Computed values

r2SCAN meta-GGA run on ordered In1.5Ga0.5BAs3 (P3m1, No. 156) (remark: without LO-TO splitting) finished: highest Γ-point phonon frequency = 646 cm-1
SCAN+rVV10 run on WMo2Se2Te4 (P3m1), +2% biaxial strain in the (0001) plane, other dimensions held finished: calculated direct band gap = 0.425 eV
HSE06 hybrid DFT run on SiO2 (Pna21, No. 33) finished: calculated band gap = 7.64 eV; vs measured: SiO2 (phase not stated): band gap = 9.0 eV (300 K)
GGA-PBEsol run on Ga2AlAsTe3 (Cm, No. 8) finished: K0 = 41 GPa
PET-OMAD-S (machine-learned potential) run on KBiSSe (R3m) finished: average volume per atom = 28.2 A^3/atom
r2SCAN meta-GGA run on Pd5ZnSe (P4/mmm, No. 123) finished: DOS within ~0.2 eV of EF = 0.271 states/eV per atom
LAK run on Hf2RhAu3 (P4mm, No. 99), uniaxial [110] strain of -0.5% finished: DOS within ~0.2 eV of EF = 0.413 states/eV per atom
MACE-MPA-0 (machine-learned potential) run on GeGa2O4 (Ama2) finished: ΔEf = -1.78 eV per atom
GGA-PBEsol run on SrLaPd2Sb2 (P-3m1, No. 164) (remark: without LO-TO splitting) finished: highest Γ-point phonon frequency = 199 cm-1
r2SCAN+rVV10 run on Ba2ScBiO6 (Fm-3m) (remark: doubtful) finished: directionally averaged hole effective mass (harmonic mean) = 1.172 m_e
vdW-DF-cx run on MnIrO3 (R-3) (remark: not the ground state) finished: calculated band gap = 0.00 eV
PET-OMat-S (machine-learned potential) run on BaPtZn (P63/mmc), -1% uniaxial strain along [11-20] finished: average volume per atom = 26.9 A^3/atom
PET-MAD-S 1.6+D3(BJ) (machine-learned potential) run on BaAl2O4 (P6322), +1.5% uniaxial strain along [1-100], other dimensions held (remark: without LO-TO splitting) finished: highest Γ-point phonon frequency = 966 cm-1
r2SCAN meta-GGA run on CaBa4Se3S2 (Cm), on the lattice of CaPb4Se3S2 finished: softest optical mode frequency at q = 0 (negative if unstable) = 53.90 cm-1, ε∞ (isotropic average) = 5.246, long-wavelength refractive index n∞ averaged over polarisation directions = 2.291
PET-MAD-S 1.6+D3(BJ) (machine-learned potential) run on K5H4F (Immm, No. 71) (remark: without LO-TO splitting) finished: highest Γ-point phonon frequency = 786 cm-1
GGA-PBEsol run on HfSnO4 (P21/m) (remark: without LO-TO splitting) finished: highest Γ-point phonon frequency = 680 cm-1